DFT results

At the r2SCAN level, monoclinic Rh3PS4 (Cc) shows a formation energy of -0.66 eV/atom.